Calculated properties

| compound | space group | case | theory | remark | volume [Å³/atom] |
|---|---|---|---|---|---|
| trigonal ordered Zn<sub>0.5</sub>Hg<sub>0.5</sub>Se<sub>0.25</sub>Te<sub>0.75</sub> | P3m1 | (10-10) plane strained biaxially by -2.4% | LDA | - | 28.5 |
| trigonal ordered Sn<sub>0.125</sub>Ge<sub>0.25</sub>Si<sub>0.625</sub> | P3m1 | - | HSE | - | 22.3 |
| tetragonal Ag<sub>2</sub>CdSe<sub>4</sub> | I4<sub>1</sub>/a | under 2 GPa | r²SCAN | doubtful: the cell's symmetry or starting geometry may have kept it from a lower structure | 22.3 |
| cubic ordered Mg<sub>0.25</sub>Cd<sub>0.75</sub>S | P-43m | - | MACE-MPA-0 (machine-learned potential) | - | 25.5 |